First-principles data

## D022 TiAl3 in No. 139, (112) facet, TiAl3-terminated, with TiAl3 beneath
r²SCAN results
workfunction: 4.2 eV